{"compound": "Ca4 F10 Mn1", "space_group": "R-3m", "system": "(0001) face, top layer F, then Ca, F, F, Ca, F and F, from the bulk band edges", "method": "HSE", "electron affinity [eV]": 0.8}